First-principles data

lanthanum yttrium gold germanide (LaYAuGe) (Amm2, #38) was studied in PET-MAD-S 1.6 (machine-learned potential), where its lowest optical phonon at the zone centre (negative if imaginary) equals 54.75 cm⁻¹.
Within r²SCAN, the Nb-Rh compound NbRh (P4/mmm, #123) (+0.8% biaxial strain in the (100) plane) is found to have a lowest optical phonon at the zone centre (negative if imaginary) of 149.0 cm⁻¹.
Within PBEsol, HfNb2TiC4 (P2/m) is found to have a lowest optical phonon at the zone centre (negative if imaginary) of 155.5 cm⁻¹, an electron-phonon coupling constant λ of 0.539 and an electrons' mean free path at 300 K of 5.764 nm.
tantalum niobium nitride (TaNb5N6) (R32, #155) was studied in PBEsol, where its lowest optical phonon at the zone centre (negative if imaginary) equals 190.4 cm⁻¹.